Calculated properties

* hexagonal La2O3, pair made of a Si-for-La substitution and an O monovacancy, charge +2, spin 1/2, on the O site with 6 La at a mean 2.73 Å, about Cs symmetry, nucleus: La with 6 O at 2.32 to 2.70 Å, 4.14 Å from the atom with the most spin, mean of 2 alike: r²SCAN on HSE06 geometries (remark: the isotropic part lacks core polarization) ¹³⁹La isotropic hyperfine coupling constant 123 MHz, ¹³⁹La dipolar hyperfine term A_dip (A∥ = A_iso + 2A_dip) 16.0 MHz